First-principles data

When HfW$_2$N$_3$ in P2/m, #10 (under 10 GPa) is calculated with PBEsol, the theoretical energy band gap is 0.00 eV.